compound  space group  system  theory  electrical resistivity at 300 K [micro-ohm cm]  experimental value
CuIr  P4mm  -  r2SCAN  18.1  -
Cu3Ta  P-6m2  -  r2SCAN  25.2  -
Au2CuZn  I-4m2  -  PBEsol  6.3  -
LaCuGa  Imm2  on the lattice of LaPdGa  PBEsol  64.8  -
AuNbTi  P-3m1  -  PBEsol  72.7  -
Al4CaNi2Sc  Amm2  -  PBEsol  23.0  -
Ag2AuPt  P4mm  -  PBEsol  3.6  -
Ga2PtRhTi2  P-6m2  -  PBEsol  27.3  -
RuNi2Cu  P-6m2  -2.25% uniaxial strain along [1-100], other dimensions held  PBEsol  8.3  -
CuNiRu2  P4mm  using the Ru2PtNi cell parameters  PBEsol  16.7  -
P2Pd2Sr  P4/mmm  -  PBEsol  26.9  -
Cu3Ru  Pm-3m  -  r2SCAN  22.3  -
CV2  P-3m1  -  r2SCAN  23.1  -
Ag2AuMg3  P4/mmm  -  PBEsol  5.1  -
Al9Ca2La  R-3m  -  r2SCAN  33.0  -
TaSi  P213  -  r2SCAN  19.5  -
RuTiZr  I4mm  -  PBEsol  28.2  -
YTaC2  R-3m  -  r2SCAN  39.6  -
AgCaPdZn  R3m  -  r2SCAN  9.2  -
In2Pt  I4/mcm  using the RhIn2 cell parameters  PBEsol  17.9  -
NiAu7  Fm-3m  -  r2SCAN  4.9  -
Al2BaSn2  I4/mmm  -  PBEsol  38.0  -
CaAg  Cmcm  -  r2SCAN  10.9  -
Ag3Al  Pmm2  -  PBEsol  7.1  Ag3Al (P4332): resistivity = 36.4 μΩ cm (298 K)